Calculated properties

Formula & Symmetry & Case & Theory & Surface energy [J/m2] \\
\hline
Al$_4$Ge$_2$RhY$_2$(100) surface & I4/mmm & 4.2 Å thick film & r2SCAN & 1.4 \\
Sr3Bi2 & R-3c & (0001) surface, 10.8 Å film & r2SCAN & 0.5 \\